HISS predicts that Al3GaN2AsP (Cm, No. 8) has an enthalpy of mixing ΔH_mix from the Cmm2 end members Al3GaN2As2 and Al3GaN2P2 of 4.282 meV per atom.